| formula | space group | case | theory | remark | result |
|---|---|---|---|---|---|
| CaO | Fm-3m | cleavage on the (100) plane, cut between atomic planes 2.40 Å apart, with Ca and O outermost on both sides | r2SCAN | - | rigid-body separation energy E_sep at a crack opening of 1.4 Å 1.262 J/m2; rigid-body separation energy E_sep at a crack opening of 1.9 Å 1.441 J/m2; rigid-body separation energy E_sep at a crack opening of 2.6 Å 1.547 J/m2; rigid-body separation energy E_sep at a crack opening of 3.6 Å 1.590 J/m2; unrelaxed W_sep at large separation 1.600 J/m2 |
| Cu | Fm-3m | cleavage through a sheet of Bi on Cu sites in the (111) plane, 9.04 Bi per nm² or 1 per 2 primitive cells of the plane, neutral cell, cut between atomic planes 2.06 Å apart | r2SCAN | the guests by themselves already part the crystal | rigid-body separation energy E_sep at a crack opening of 2.2 Å 0.834 J/m2; unrelaxed W_sep at large separation 0.959 J/m2 |
| TiN | Fm-3m, cubic | decohesion at a (100) layer of aluminum atoms substituting for titanium, 2.79 Al/nm² (1 per 4 in-plane primitive cells), charge-neutral cell, cleaved between planes 2.12 Å apart, Ti and N in the outermost layer of both faces | r2SCAN | - | rigid-body separation energy E_sep at a crack opening of 0.25 Å 0.478 J/m2; rigid-body separation energy E_sep at a crack opening of 0.38 Å 0.885 J/m2; rigid-body separation energy E_sep at a crack opening of 0.45 Å 1.108 J/m2; rigid-body separation energy E_sep at a crack opening of 0.65 Å 1.704 J/m2; rigid-body separation energy E_sep at a crack opening of 0.9 Å 2.301 J/m2; rigid-body separation energy E_sep at a crack opening of 1.4 Å 2.981 J/m2 |
| Ni2Si | Pnma | cleavage on the (001) plane, Co2Si-type structure, axes b < a < c, cut between atomic planes 0.63 Å apart, with Ni outermost on both sides | r2SCAN | - | rigid-body separation energy E_sep at a crack opening of 0.15 Å 0.155 J/m2; rigid-body separation energy E_sep at a crack opening of 0.3 Å 0.511 J/m2; rigid-body separation energy E_sep at a crack opening of 0.45 Å 0.954 J/m2; rigid-body separation energy E_sep at a crack opening of 0.5 Å 1.110 J/m2; rigid-body separation energy E_sep at a crack opening of 0.6 Å 1.421 J/m2; rigid-body separation energy E_sep at a crack opening of 0.8 Å 2.019 J/m2 |
| TiGe2 | Fddd, orthorhombic | cleavage along the (001) plane, C54 cell with b < a < c, bulk layer spacing d = 2.19 Å at the cleavage plane, two mixed Ti–Ge surfaces | r2SCAN | - | rigid-body separation energy E_sep at a crack opening of 0.15 Å 0.128 J/m2; rigid-body separation energy E_sep at a crack opening of 0.3 Å 0.437 J/m2; rigid-body separation energy E_sep at a crack opening of 0.45 Å 0.836 J/m2; rigid-body separation energy E_sep at a crack opening of 0.6 Å 1.260 J/m2; rigid-body separation energy E_sep at a crack opening of 0.8 Å 1.792 J/m2; rigid-body separation energy E_sep at a crack opening of 1.05 Å 2.315 J/m2 |
| Mo | Im-3m, cubic | decohesion at a (100) layer of arsenic atoms substituting for molybdenum, As areal density 2.52 nm⁻², i.e. 1 per 4 in-plane primitive cells, uncharged cell, interlayer spacing 1.58 Å at the cut | r2SCAN | r2SCAN probably overstates the clean faces' magnetism | rigid-body separation energy E_sep at a crack opening of 2.2 Å 5.492 J/m2; unrelaxed W_sep at large separation 6.455 J/m2 |
| BaSnO3 | Pm-3m | cleavage on the (110) plane, cubic perovskite structure, a cut that shares one atomic plane's atoms between the two sides, with O outermost on both sides | r2SCAN | this cut was chosen for its relaxed work, and a flat one may break fewer bonds | rigid-body separation energy E_sep at a crack opening of 0.15 Å 0.122 J/m2; rigid-body separation energy E_sep at a crack opening of 0.3 Å 0.412 J/m2; rigid-body separation energy E_sep at a crack opening of 0.45 Å 0.781 J/m2; rigid-body separation energy E_sep at a crack opening of 0.53 Å 0.988 J/m2; rigid-body separation energy E_sep at a crack opening of 0.6 Å 1.170 J/m2; rigid-body separation energy E_sep at a crack opening of 0.8 Å 1.670 J/m2 |
| Ru | P63/mmc, hexagonal | decohesion at a (0001) layer of aluminum atoms substituting for ruthenium, Al areal density 5.26 nm⁻², i.e. 1 per 3 in-plane primitive cells, uncharged cell, interlayer spacing 2.13 Å at the cut | r2SCAN | - | rigid-body separation energy E_sep at a crack opening of 0.25 Å 0.429 J/m2; rigid-body separation energy E_sep at a crack opening of 0.45 Å 1.087 J/m2; rigid-body separation energy E_sep at a crack opening of 0.5 Å 1.263 J/m2; rigid-body separation energy E_sep at a crack opening of 0.65 Å 1.787 J/m2; rigid-body separation energy E_sep at a crack opening of 0.9 Å 2.578 J/m2; rigid-body separation energy E_sep at a crack opening of 1.4 Å 3.701 J/m2 |
| Ir | Fm-3m | cleavage through a sheet of Si on Ir sites in the (111) plane, 3.91 Si per nm² or 1 per 4 primitive cells of the plane, neutral cell, cut between atomic planes 2.22 Å apart | r2SCAN | - | rigid-body separation energy E_sep at a crack opening of 0.25 Å 0.526 J/m2; rigid-body separation energy E_sep at a crack opening of 0.45 Å 1.286 J/m2; rigid-body separation energy E_sep at a crack opening of 0.65 Å 2.045 J/m2; rigid-body separation energy E_sep at a crack opening of 0.9 Å 2.842 J/m2; rigid-body separation energy E_sep at a crack opening of 1.4 Å 3.870 J/m2; rigid-body separation energy E_sep at a crack opening of 2.2 Å 4.530 J/m2 |
| MoSi2 | I4/mmm, tetragonal | decohesion at a (001) layer of scandium atoms substituting for molybdenum, C11b, Sc areal density 2.44 atoms/nm², i.e. 1 per 4 primitive cells of the cleavage plane, no net charge, cleavage between layers separated by 1.33 Å, symmetric Si termination | r2SCAN | - | rigid-body separation energy E_sep at a crack opening of 0.25 Å 0.360 J/m2; rigid-body separation energy E_sep at a crack opening of 0.45 Å 0.940 J/m2; rigid-body separation energy E_sep at a crack opening of 0.57 Å 1.326 J/m2; rigid-body separation energy E_sep at a crack opening of 0.65 Å 1.585 J/m2; rigid-body separation energy E_sep at a crack opening of 0.9 Å 2.355 J/m2; rigid-body separation energy E_sep at a crack opening of 1.4 Å 3.485 J/m2 |
| Rh | Fm-3m, cubic | decohesion at a (111) layer of hafnium atoms substituting for rhodium, Hf areal density 4.0 nm⁻², i.e. 1 per 4 in-plane primitive cells, uncharged cell, interlayer spacing 2.19 Å at the cut | r2SCAN | r2SCAN probably overstates the clean faces' magnetism | rigid-body separation energy E_sep at a crack opening of 0.25 Å 0.417 J/m2; rigid-body separation energy E_sep at a crack opening of 0.45 Å 1.049 J/m2; rigid-body separation energy E_sep at a crack opening of 0.5 Å 1.218 J/m2; rigid-body separation energy E_sep at a crack opening of 0.65 Å 1.716 J/m2; rigid-body separation energy E_sep at a crack opening of 0.9 Å 2.467 J/m2; rigid-body separation energy E_sep at a crack opening of 1.4 Å 3.542 J/m2 |
| Co | P63/mmc, hexagonal | cleavage fracture along a (0001) sheet of O_i defects, O areal density 4.78 nm⁻², i.e. 1 per 4 in-plane primitive cells, uncharged cell, interlayer spacing 1.98 Å at the cut | PBEsol | - | rigid-body separation energy E_sep at a crack opening of 0.25 Å 0.338 J/m2; rigid-body separation energy E_sep at a crack opening of 0.45 Å 0.845 J/m2; rigid-body separation energy E_sep at a crack opening of 0.65 Å 1.369 J/m2; rigid-body separation energy E_sep at a crack opening of 0.9 Å 1.934 J/m2; rigid-body separation energy E_sep at a crack opening of 1.4 Å 2.671 J/m2; rigid-body separation energy E_sep at a crack opening of 2.2 Å 3.131 J/m2 |